Simulation summary

1. Bi3SbTe6 (R-3m), F interstitial defect, chemically ordered alloy: DD-RSH-CAM distance from the F atom to its nearest neighbour, Bi (charge +1) 2.21 Å, distance from the F atom to its nearest neighbour, Bi (charge -1) 2.50 Å